Computed values

compound & symmetry & system & method & remark & result \\
\hline
gas-phase DEA reaction C2H3Cl + e⁻ → CHClCH + H⁻ & - & parent molecule: chloroethylene & PBE0-D3(BJ)//ωB97X-D3(BJ) & not checked against measurements & thermodynamic threshold energy at 0 K 4.05 eV \\
wurtzite CoO(0001) with 5.7 bridging OH per nm² (a model of cobalt's native oxide) versus methylated amorphous SiO2 (a model of SiOCH), with 2.8 Si-CH3 and 1.4 OH per nm² & - & initial uptake of bis(ethylcyclopentadienyl)ruthenium after the inhibitor butanethiol (100 Pa; a full layer wherever it stays), precursor pressure of 10 Pa & transition-state theory on r²SCAN+rVV10 (no better than guessing on published processes) & this method missed its lab check on sticking probabilities; first steps on ideal surfaces, not a film's selectivity; one patch of a glass that a learned potential made; the limits are for a further step that takes 1 s or no time; the slab may have a lower form; this approach missed its lab check on selectivity; uptake on SiOCH may be too high; uptake on oxidised Co may be too low & lower-bound log₁₀ uptake-rate ratio, oxidised Co/SiOCH, at 150 °C -57.3; upper limit of the common logarithm of the ratio of the uptake rate on oxidized cobalt to that on SiOCH at 150 °C -53.3 \\
a-Al2O3 & - & reaction Al-O + NH3 → Al-NH2 + H-O of one molecule with one Al-O bond, one scissile bond of 1.88 Å selected for a low-lying transition state, with 5 O around the target Al and 3 Al around the leaving O, whose other bonds are at 94° and 131° to it & PBE0-D3(BJ) on r²SCAN+rVV10 geometries & not checked against measurements; a learned potential made the glass; other bonds change too; the search is unsure in glasses with a metal & E(pre-reaction complex) − E(empty glass) − E(free molecule) -0.92 eV \\
interstitial N at the coincidence interface of Al3Sc(111) with Ta-terminated WC-type TaN(0001) & - & one solute atom per 0.87 nm², matched at 1:4 surface cells, rotated by 0°, TaN strained by -1.6% and -1.6% & r2SCAN meta-GGA & not checked against measurements; an idealized interface, with no sites tried inside the TaN; the host has moments that may be an artifact; the conductor would break within itself first & energy to move a solute from an interstitial site in bulk Al3Sc to the Al3Sc fracture surface (negative if bound) -0.72 eV \\
H-covered Si(110) with one adatom bound to each topmost Si & - & etch step (*Si)(*SiH)SiH2 + H(g) → (*Si)SiH3 + *SiH• (H• breaking the Si-Si chain bond; once the site has reacted with 1 H2), 1.25 nm² supercell & rev-vdW-DF2//r²SCAN+rVV10 & not checked against measurements & reaction energy from separated reactants to product at the most favorable site found -1.02 eV \\
NiSi & Pnma & P trapped at a vacancy of Ni, P next to 5 Ni and 3 Si, one Si atom moved from its own site to a site of Ni & PBEsol on rescaled r²SCAN geometries & not checked against measurements & ZPE-uncorrected E_bind(P_i–vacancy) with attraction taken as positive 1.98 eV; zero-point-corrected vacancy binding energy E_bind of interstitial P (ZPE from r2SCAN, positive when binding is favorable) 1.99 eV \\
dissociative attachment (e + CoI → Co⁻ + I, gas phase) & - & - & PBE0-D3(BJ)//ωB97X-D3(BJ) & not checked against measurements; includes a large, rough spin-orbit shift & thermodynamic threshold energy at 0 K 1.91 eV \\
a-In–Ga–Zn–O with cation ratio In:Ga:Zn = 1:3:6 & - & O atom (bonded to 4 Zn; 3.02 Å from the defect) at an O vacancy (charge 0; the missing O was bonded to 1 In, 1 Ga and 2 Zn; nearest metals Ga at 1.7 Å, Zn at 1.7 Å, Zn at 1.9 Å, In at 2.8 Å and Ga at 3.5 Å) & HSE06 on r²SCAN geometries & such values missed their lab check; a learned potential made the glass; the sign means little, as η is near 1 & C_Q (e²qQ/h) of ¹⁷O 1.22 MHz \\
Zr on Mo's site beside a vacancy of S in free-standing monolayer 2H-MoS2 & - & - & HSE06 hybrid DFT & - & favored charge state with the Fermi energy at the gap centre -1 e; most positive stable charge state 0.00 e; lower end of the range of stable charges -2 e \\
planar layered-hexagonal GaN, constrained flat & - & coherent with the wurtzite (0001) plane under +1% biaxial strain & r²SCAN+rVV10 & not checked against measurements & a-axis lattice constant 3.209 angstrom; unit-cell dimension along the c axis 4.949 angstrom \\
interstitial F in amorphous Ga-Zn oxide (Ga:Zn = 5:1) & - & at a site where it rests at charge -1 as a fluoride ion, with F bonded to Ga at 2.08 Å, Ga at 2.13 Å, Fermi level at the conduction band minimum, against ½F2 & HISS & a learned potential made the glass; not checked against measurements; one site in one model & defect formation energy, q = -1 -4.56 eV \\
magnesium oxide & - & substitutional Be impurity at the Mg site (Be_Mg), charge state 0, optimized geometry with off-center Be, 1E20 defects/cc & PBEsol (partly with r²SCAN force constants) + T-matrix and Boltzmann transport & the same calculation in r2SCAN missed its lab check & decrease in the lattice contribution to the thermal conductivity at 300 K 20 %; thermal resistivity increment ΔW (300 K) 4.6 m K/kW \\
pristine wurtzite ZnO(10-10) & - & reaction ZnCl2(CO)* + CO(g) → ZnCl2(CO)2* at a top Zn atom (originally bonded to 3 O), surface unit cell of 1.34 nm² & RPBE//r²SCAN+rVV10 & not checked against measurements; a state may be metastable & ligand-uptake reaction energy 0.14 eV \\
amorphous WO3 with 4.1 OH per nm² (a model of tungsten's native oxide) & - & reaction O-H* + MoOF4 → O-MoOF3* + HF, 1.46 nm² cell, gas at 10 Pa & transition-state theory on r²SCAN+rVV10 & this method missed its lab check on sticking probabilities; an unconfirmed saddle; one patch of a glass that a learned potential made; with estimated vibrations & Arrhenius activation energy for reaction from the adsorbed state (250 °C) 0.38 eV; log10(A / s⁻¹) for the reaction from the adsorbed state at 250 °C 13.1; log10 of the rate constant from the adsorbed state in s⁻¹ at 250 °C 9.5; log10 of the reactive uptake coefficient at 250 °C -0.3 \\
amorphous HfOF2 & - & reaction Hf* + 4 F* + 2 SiBr4(g) → Hf vacancy + HfF2Br2(g) + 2 SiFBr3(g) at a top Hf atom (originally bonded to 6 F), surface unit cell of 1.39 nm² & RPBE//r²SCAN+rVV10 & r2SCAN+rVV10 missed its lab check on which materials etch; one site of one small amorphous model & overall reaction energy per atom removed 0.29 eV \\
the gas-phase dissociative electron attachment e⁻ + C3F6 → C2F3 + CF3⁻ & - & parent molecule: hexafluoropropene & CCSD(T)//ωB97X-D3(BJ) & not checked against measurements & thermodynamic threshold energy at 0 K 2.95 eV \\
Mo & Im-3m & step along [0-11] (that of faces tilted towards (100)) on the (211) surface, unreconstructed, one layer high & RPBE on rescaled PBEsol geometries & not checked against measurements; not resolved from the numerical error & inverse-square step repulsion constant A (A/w² contribution to the step energy per length at separation w) -288 meV Å \\
deprotonation of C10H9N2⁺ to C10H8N2 and H⁺ in aqueous solution & - & ligand, in any protonation state: 2,2′-bipyridine & ωB97M-V/SMD//B3LYP-D4 with no outer waters and a literature proton hydration energy & this method missed its lab check; the method's mean absolute error on like measurements is 3.0 log units & pKa (25 °C) 4.5; standard Gibbs free energy of reaction at 25 °C 25.5 kJ/mol \\
amorphous indium gallium zinc oxide (In:Ga:Zn = 1:2:1 in atomic ratio) with interstitial hydrogen & - & charge: 0, H–Ga bonds: 1.68 Å and 1.83 Å, nearest O to H: 2.43 Å & r2SCAN meta-GGA & a learned potential made the glass & Bader charge on H -0.38 e \\
L12 scandium trialuminide & - & substitutional Re impurity at the Sc site (Re_Sc) & DFT (PBEsol) & not checked against measurements & ΔE^f (hydrostatic, ΔV/V0 = -1.5%) -93 meV; ΔE^f (hydrostatic, ΔV/V0 = +1.5%) 91 meV; ΔEf at -2% biaxial strain in the (001) plane -242 meV; ΔEf at +2% biaxial strain in the (001) plane 145 meV; formation energy relative to the unstrained crystal at -1% strain under [100] uniaxial stress -47 meV; formation energy relative to the unstrained crystal at +1% strain under [100] uniaxial stress 32 meV \\
yttrium-doped wurtzite GaN (8.33% of cation sites) & - & (0001) layer, 0% biaxial strain, one quasi-random Ga44Y4N48 structure, lowest polarization-inversion path found with no constraint on the path, 48 formula units & r²SCAN+rVV10 & - & transition-state cell volume normalised by the number of cation sites 24.09 Å³; saddle-point c/a ratio 1.649; calculated band gap (at the transition state) 2.2 eV \\
a free-standing (111) film of 10 cation layers cut from polar orthorhombic (Pca21) ZrO2 & - & polar axis c, with 4 H2O taken up on each face and 1 × (H⁺ taken off on the positive face and H⁺ added on the negative face) per 46 Å² cell & r²SCAN+rVV10 & not checked against measurements & effective coordination number (ECoN) of cation layer 7 from the positive polar face 6.8; effective coordination number (ECoN) of cation layer 8 from the positive polar face 6.8; effective coordination number (ECoN) of cation layer 9 from the positive polar face 6.7; effective coordination number (ECoN) of cation layer 10 from the positive polar face 6.7 \\
cyclo[C(C(CH)(CH3))CCHC(CH3)(O)CHCH] adsorbed on Ru(10-11) & - & - & rev-vdW-DF2 & - & Bader charge on the adsorbate (net) -1.39 e; ΔΦ_ads at an area of 1.59 nm² per adsorbate -0.74 eV; highest harmonic vibrational frequency of the adsorbate 3041 cm⁻¹ \\
bare Co(0001) surface & - & ordered monolayer of the alkyne C6H10 (R-C≡CH → RCC* + ½ H2, R = butyl), areal density 4.76 nm⁻², 1-molecule supercell & BEEF-vdW on rev-vdW-DF2 geometries & not checked against measurements; uncertain by about 0.2 μB & coating-induced spin moment change of the ferromagnetic slab -1.2 μB per molecule \\